Crystal & Space group & Method & Remark & Enthalpy of formation [eV per atom] \\
\hline
SnCdO2 & P4/nmm & SevenNet-0 (machine-learned potential) & doubtful: it includes the strain energy of another functional's geometry & -1.05 \\
In2Al2P3As & Amm2 & r²SCAN & doubtful: it includes the strain energy of another functional's geometry & -0.54 \\
ordered HgS₀.₅Se₀.₅ & Amm2 & r²SCAN+rVV10 & doubtful: it includes the strain energy of another functional's geometry & -0.03 \\
Tl₄HfSnF₁₂ & P3̄m1 & GGA-PBE & doubtful: it includes the strain energy of another functional's geometry & -2.58 \\
LaYAl₂O₆ & I4̄2m & GGA-PBE & doubtful: it includes the strain energy of another functional's geometry & -3.25 \\
InGa2AuSb4 & Pmm2 & r²SCAN & - & -0.10 \\
Ti₂MnGaSi₃ & Cmcm & GGA-PBE & - & -0.48 \\
MnPtNi₂ & Pmmm & GGA-PBE & - & -0.12 \\